Calculated properties

formula & space group & case & theory & remark & bond distance r_Ti–O (bond with the largest elongation, shear strain 17.5%) [Å] & bond distance r_Ti–O (bond with the largest elongation, shear strain 21%) [Å] & bond distance r_Ti–O (bond with the largest elongation, shear strain 24.5%) [Å] & bond distance r_Ti–O (bond with the largest elongation, shear strain 28%) [Å] & bond distance r_Ti–O (bond with the largest elongation, shear strain 31.5%) [Å] & bond distance r_Ti–O (bond with the largest elongation, shear strain 35%) [Å] \\
\hline
SrTiO3 & Pm-3m & cubic perovskite structure, in shear on (110) along [1-10], other stresses relaxed & r²SCAN & in r2SCAN the structure is unstable, or nearly so, even before it's strained & 2.171 & 2.224 & 2.278 & 2.334 & 2.389 & 2.446 \\